First-principles data

- BaBe$_3$O$_4$ [P$\bar{6}$2c], start: HSE06: GW (G₀W₀@HSE06) computed energy band gap 7.17 eV
- RbNbB$_2$O$_6$ [Pmn2$_1$]: HSE computed energy band gap 4.83 eV
- SnGeO$_2$ [P2$_1$]: HSE computed energy band gap 2.43 eV
- LiPtGa$_2$ [Fm$\bar{3}$m]: GGA-PBE computed energy band gap 0.00 eV
- La$_2$RhPt [Pm$\bar{3}$m]: r²SCAN computed energy band gap 0.00 eV
- uranium molybdenum oxide (UMoO6) [P-1]: HSE computed energy band gap 2.95 eV
- CsAlO$_2$ [Fd$\bar{3}$m]: HSE computed energy band gap 6.14 eV
- BiCuTeSe [P6$_3$mc]: HSE computed energy band gap 0.64 eV
- CdSc2O4 [Fd-3m]: HSE computed energy band gap 4.49 eV
- Ba$_2$ZnP$_2$ [Ibam]: HSE computed energy band gap 1.21 eV
- YAgTe2 [Pnma]: HSE computed energy band gap 1.75 eV
- Hg$_3$PCl$_3$ [P$\bar{3}$m1]: HSE computed energy band gap 2.60 eV